r2SCAN meta-GGA predicts that Be1 Ir2 Si1 in Fm-3m (anion: Si) has a hydrolysis energy (forming SiH4) of -1.49 eV per H₂O.